First-principles data

1. SiHCl2* dissociation to SiCl2* + H* at the (0001) surface of ruthenium: harmonic transition-state theory on RPBE//rev-vdW-DF2 log10 of the rate constant of the forward reaction in s⁻¹ at 200 °C 13.0, log10 of the rate constant of the forward reaction in s⁻¹ at 300 °C 13.0, log10 of the rate constant of the forward reaction in s⁻¹ at 400 °C 13.0, lg(k_rev/s⁻¹) at 300 °C, site-normalised, unit coverages 11.9
2. W-on-Ni substitutional defect at a CsCl-type NiAl Σ5 (310)[001] symmetric tilt CSL boundary, with 1.29 solute atoms per square nanometre: RPBE (remark: not checked against measurements) segregation energy at the most favourable site relative to the corresponding bulk NiAl site, negative if bound -1.17 eV
3. F interstitial in an amorphous In-Ga mixed oxide (In:Ga = 3:1 by moles of metal), fluorine incorporated as fluoride, bridging two indium atoms at 2.05 and 2.18 Å, defect charge -1: DFT (r2SCAN) (remark: a learned potential made the glass) highest harmonic wavenumber of the defect with the host atoms frozen 437 cm-1, net Bader charge of that fluorine atom -0.77 e
4. pristine (110) facet of W, ordered monolayer of the phosphonic acid C6H7O3P (R-PO(OH)2 → RPO3H* + ½ H2, R = phenyl), molecules packed at 4.72 per nm², 2 to a cell: rev-vdW-DF2 (remark: this kind of calculation missed its lab check; such tilts were far too large) average tail tilt angle from the surface normal 4.5 °
5. monoclinic ZrO2 of space group P21/c doped with Y (3.12% of cation sites) and Ga (3.12% of cation sites), compensated by vacancies on 1.56% of O sites, stress-free, Zr30YGaO63 SQS supercell, one configuration: r²SCAN+rVV10 (remark: not checked against measurements) calculated bandgap (counting any defect levels) 4.2 eV
6. hydrogen transfer from adsorbed CH3NCH2 to the Si-terminated TiSi(210) surface (b < c < a setting) to form adsorbed CH3NCH: r²SCAN+rVV10//rev-vdW-DF2 (remark: not checked against measurements) reaction energy with each species adsorbed separately 0.25 eV
7. the gas-phase dissociation Ga(OEt)3 → Ga(OEt)2 + OEt: r²SCAN-D4//ωB97X-D3(BJ) (remark: not checked against measurements; a structure keeps a stray imaginary mode) BDE at 0 K 3.45 eV
8. rutile GeO2, F on the O site, +1 charge state, excluding phonon scattering by free carriers, isotropic average: PBEsol (partly with r²SCAN force constants) + T-matrix and Boltzmann transport (remark: the same calculation in r2SCAN missed its lab check on dopants that give free carriers; the defect's scattering is probably a little low) lattice contribution to the thermal conductivity at 300 K with 1 × 10¹⁷ defects per cm³ 44.9 W m⁻¹ K⁻¹, 300 K lattice thermal conductivity at a defect density of 1E18 cm-3 44.9 W m⁻¹ K⁻¹, κph (T = 300 K, n_def = 1 × 10¹⁹ cm⁻³) 44.5 W m⁻¹ K⁻¹, lattice thermal conductivity κL (300 K, 1e20 defects/cm³) 41.0 W m⁻¹ K⁻¹, lattice part of the thermal conductivity at 300 K with 1 × 10²¹ defects per cm³ 27.1 W m⁻¹ K⁻¹